Calculated properties

Calculations on alpha-HGaO2 (space group Pnma) with SevenNet-0 (machine-learned potential) yield a Hill-averaged shear modulus GH of 70.85 GPa, a Hill-averaged Young's modulus of 181.7 GPa, a Poisson's ratio (Voigt–Reuss–Hill average) of 0.282, a speed of sound (longitudinal, polycrystalline) of 6.830 km/s, a transverse acoustic velocity vT in polycrystalline form of 3.760 km/s and an elastic Debye temperature θD of 611.1 K. Calculations on In₈Te₂Se₃S₃ (space group P3m1, trigonal) with DFT-PBE yield a calculated smallest valence-to-conduction band gap at the same k-point of 0.179 eV. With DFT (r2SCAN), we obtain for CdZn₃S₃Se (space group Cm, monoclinic) (+1.6% biaxial (001) strain at constant perpendicular cell length) (remark: without LO-TO splitting) a highest Γ-point phonon frequency of 311 cm^-1. In the lab, MgCO3 (hexagonal, R-3c) at ambient pressure shows a density of 2.96 g/cm³ (293 K). In the lab, MgCO3 (magnesite, R-3c) at ambient pressure shows a = 4.633, c = 15.016 Å (synthetic). Calculations on magnesite (MgCO3) (space group R-3c) (at 5 GPa) with DFT-PBEsol yield a lattice parameter a of 4.605 Å, a c lattice constant of 14.55 Å, a calculated density of 3.144 g/cm^3, a mean nearest-neighbour distance of 1.444 Å and an avg. NN distance at the Mg site (6 neighbors) of 2.065 Å. Calculations on GeSi₃O₈ (space group C2, monoclinic) with MACE-MPA-0 (machine-learned potential) yield a mean atomic volume of 15.7 Å³ per atom. Calculations on ZrSnSe₄ (space group P2/m, monoclinic) with rev-vdW-DF2 yield a density of electronic states g(E) within roughly 0.2 eV on either side of the Fermi level of 0.267 states/eV per atom. Calculations on Rb2Pd3MnO6 (space group R-3m) with DFT (r2SCAN) yield a net magnetization of 0.00 μ_B/atom. Calculations on Hg₃Zn (space group I4/mmm, tetragonal) with DFT-PBEsol (remark: doubtful) yield a Fermi-surface average of vF of 12.11 10⁵ m/s.